Simulation summary

| Crystal | Space group | Functional | Remark | Formation enthalpy [eV atom⁻¹] |
|---|---|---|---|---|
| AlGa7Te2Se6 | P3m1 | LDA | doubtful: it includes the strain energy of another functional's geometry | -0.48 |
| YSb2 | P4/nmm | PBEsol | - | -0.74 |
| CsLaSe2 | R-3m | SCAN+rVV10 | - | -2.06 |
| AgNa2KO2 | I4/mmm | MACE-MPA-0 (machine-learned potential) | - | -1.08 |
| C18H4Br4N4S4 | P-1 | rVV10 | - | 0.04 |
| Cr2Ru3Rh3Cd4 | Pmmm | r2SCAN | doubtful: it includes the strain energy of another functional's geometry | 0.15 |
| ZnSiBiSb | I212121 | MACE-MPA-0 (machine-learned potential) | - | 0.13 |
| CoRhMnSi | F-43m | HSE06 | doubtful: it includes the strain energy of another functional's geometry | -0.69 |